DFT results

Compound & Space group & System & Functional & Remark & ΔE_sub [eV] \\
\hline
Mg3Cd2Zn3O8 & Cm, monoclinic & S substituting for O (site 4 of 8), substituted fraction x = 1/16 & DFT-PBEsol & - & 3.2 \\
Y5BSe4 & I4/m, tetragonal & In substituting for Y (next to 2 B and 4 Se), substituted fraction x = 1/15 & DFT-r2SCAN & - & 3.7 \\
La5Pd2Al & Fmmm, orthorhombic & Zn substituting for Al, substituted fraction x = 1/4 & DFT-HSE06 & - & 0.4 \\
TiIrP & P31m, trigonal & Te substituting for P (9-fold site), substituted fraction x = 1/9 & PET-OMAD-S (machine-learned potential) & - & 3.1 \\
InGa2AlAs4 & P-42m & Pb substituting for In, 1 in 4 & DFT-r2SCAN & - & 1.7 \\
MnNi6Zn & P4/mmm & In substituting for Zn, 1 in 4 & SOGGA & doubtful: it includes the strain energy of another functional's geometry & 0.4 \\
Au4Ga3Sb3 & P3m1, trigonal & Zn substituting for Au (site 3 of 4), substituted fraction x = 1/12 & AM05 & doubtful: it includes the strain energy of another functional's geometry & 0.6 \\
Mn2PtNi5 & Pbam, orthorhombic & Au substituting for Pt, substituted fraction x = 1/4 & DFT-r2SCAN & - & 0.7 \\
TbCu4In & F-43m, cubic & Ag substituting for Cu, substituted fraction x = 1/16 & SevenNet-l3i5 (machine-learned potential) & - & 0.3 \\
delafossite PdCoO2 & R-3m, rhombohedral & Be substituting for Co, substituted fraction x = 1/7 & DFT-r2SCAN & - & -2.0 \\
CoPtF6 & R-3, rhombohedral & Ni substituting for Co, substituted fraction x = 1/4 & DFT-HSE06 & doubtful: it includes the strain energy of another functional's geometry & 0.4 \\
PdPtGe & P31m, trigonal & Ga substituting for Ge (next to 6 Pd and 3 Pt), substituted fraction x = 1/9 & PET-OMat-S (machine-learned potential) & - & -0.3 \\
MgZr6Sn & P-6m2, hexagonal & Hf substituting for Zr (site 1 of 2), substituted fraction x = 1/18 & N12 & doubtful: it includes the strain energy of another functional's geometry & 0.2 \\
TaRuPd2 & P4/mmm, tetragonal & Mn substituting for Ru, substituted fraction x = 1/8 & optPBE-vdW & doubtful: it includes the strain energy of another functional's geometry & 0.1 \\
Pb3Sn3SeTe5 & P2/m & Al substituting for Pb (next to 6 Te), 1 in 6 & BEEF-vdW & - & 0.9 \\
H4CdCN2OCl2 & P-1 & Br substituting for Cl (2-fold site), 1 in 8 & MACE-MPA-0 (machine-learned potential) & doubtful: it includes the strain energy of another functional's geometry & 0.3 \\
MgBeCd2Te4 & P1 & As substituting for Te (site 1 of 4), 1 in 16 & MACE-MPA-0 (machine-learned potential) & - & 0.9 \\
TiTa2Fe3 & P4/mmm, tetragonal & Ru substituting for Fe (14-fold site), substituted fraction x = 1/12 & DFT-PBEsol & - & -0.4 \\
Ag4TeO4S & P2_13, cubic & Cu substituting for Ag (3-fold site), substituted fraction x = 1/16 & DFT-PBEsol & - & 0.3 \\
Mg2YPt9 & P4/mmm, tetragonal & Cu substituting for Mg, substituted fraction x = 1/4 & MACE-MPA-0 (machine-learned potential) & - & 2.1 \\
Hf2Cu2Ga & P4/mbm, tetragonal & Sn substituting for Ga, substituted fraction x = 1/6 & DFT-HSE06 & doubtful: it includes the strain energy of another functional's geometry & -0.2 \\
Zr5ZnSn3 & P6_3/mcm, hexagonal & Au substituting for Zn, substituted fraction x = 1/4 & MACE-MPA-0 (machine-learned potential) & - & -0.1 \\
CsCl-type FeSi & - & Re substituting for Fe, substituted fraction x = 1/16 & PET-OMat-S (machine-learned potential) & - & 1.2 \\
Hf2Sn2S3Se5 & P3m1, trigonal & Bi substituting for Se (site 3 of 5), substituted fraction x = 1/15 & r2SCAN+D3(BJ) & - & 3.2 \\
Ba3Sc4O9 & R-3m, rhombohedral & Mn substituting for Sc (site 2 of 2), substituted fraction x = 1/12 & DFT-PBEsol & - & 4.9 \\
CoSb2-type IrN2 & - & S substituting for N (site 1 of 2), substituted fraction x = 1/32 & PET-OMat-S (machine-learned potential) & - & 0.5 \\
Zr2GaN & P6_3/mmc, hexagonal & Nb substituting for Zr, substituted fraction x = 1/16 & DFT-PBEsol & doubtful & 0.9 \\
Hf2Ge & I4/mcm, tetragonal & Ir substituting for Hf, substituted fraction x = 1/16 & PET-OMat-S (machine-learned potential) & - & 1.2 \\
BaCaIr2N2 & P-4m2, tetragonal & Na substituting for Ca, substituted fraction x = 1/4 & SCAN+rVV10 & doubtful: it includes the strain energy of another functional's geometry & 2.6 \\
Hf3TiSe6Te2 & P2/m & Sb substituting for Se (next to 3 Hf), 1 in 24 & HSE06+D3(BJ) & - & 2.6 \\
Zr5AgSn3 & P6_3/mcm, hexagonal & Au substituting for Ag, substituted fraction x = 1/4 & DFT-r2SCAN & - & -0.9 \\
MgCrO4 & C2/m, monoclinic & N substituting for O (site 3 of 5), substituted fraction x = 1/32 & MS0 & doubtful: it includes the strain energy of another functional's geometry & 4.5 \\